First-principles data

[rev-vdW-DF2//r²SCAN+rVV10] amorphous HfO₂ with 6.7 OH/nm², reaction [C4H10O3P]H* + HfCl4 → [C4H10O3P]HfCl3* + HCl at a full inhibitor layer of butylphosphonic acid (bound by BuPO3H2 + OH* → PC4H10O3* + H2O; 3.3 per nm²), 1.19 nm² cell (remark: not checked against measurements; one patch of a glass that a learned potential made; the separated products may be too high): reaction energy including product desorption, relative to the separated reactants = -0.46 eV